- CsNi2P2 (I4/mmm, tetragonal), (001) facet, different surface termination, without spin polarization: DFT-PBE surface energy 0.54 J/m2
- La4Sn3Sb8 (C2/m, monoclinic), (100) facet: r2SCAN+rVV10 surface energy 0.71 J/m2
- BaLuPt2 (Pmn2_1, orthorhombic), (010) facet: DFT-r2SCAN surface energy 0.55 J/m2
- Ca2NiCu (Fm-3m, cubic), (210) facet, non-spin-polarized: DFT-r2SCAN surface energy 0.66 J/m2
- Ra3SbN (Pm-3m, cubic), (211) facet: r2SCAN+rVV10 surface energy 0.54 J/m2
- Mg2PdAg (P4/mmm, tetragonal), (102) facet: r2SCAN+rVV10 surface energy 1.23 J/m2
- Ge2TeSeS2 (C2, monoclinic), (001) facet: r2SCAN+rVV10 surface energy 0.45 J/m2
- antiperovskite Ba3SnO (Pm-3m, cubic), (110) facet, different surface termination: r2SCAN+rVV10 surface energy 0.99 J/m2